Q: What does r2SCAN with independent particles and HSE06's gap give for NbZn2LaN4 (space group I-42m)?
A: The polarization anisotropy of the absorption onset is 0.05 eV, the ε_∞ (IPA) is 7.09, the maximum theoretical power conversion efficiency (PCE) of a solar absorber layer 500 nm thick is 0.7 % and the α(589 nm) is 0.00 per μm.

Task: estimate the r2SCAN+rVV10 with independent particles and HSE06's gap result for Ga2SnSe3 (space group P3m1).
Answer: polarization anisotropy of the absorption onset 1.10 eV, ε_∞ (IPA) 7.70, maximum theoretical power conversion efficiency (PCE) of a solar absorber layer 500 nm thick 19.9 % and α(589 nm) 1.31 per μm

Task: estimate the r2SCAN with independent particles and HSE06's gap result for Ga3Ge2As3H4Cl4 (space group P3m1).
Answer: polarization anisotropy of the absorption onset 2.82 eV, ε_∞ (IPA) 5.64, maximum theoretical power conversion efficiency (PCE) of a solar absorber layer 500 nm thick 29.3 % and α(589 nm) 3.42 per μm

Q: What does r2SCAN+U with independent particles and r2SCAN+U's gap give for RhCr2NaO8 (space group C2/m)?
A: The polarization anisotropy of the absorption onset is 0.23 eV, the ε_∞ (IPA) is 7.50, the α(589 nm) is 26.66 per μm and the maximum theoretical power conversion efficiency (PCE) of a solar absorber layer 30 nm thick is 11.8 %.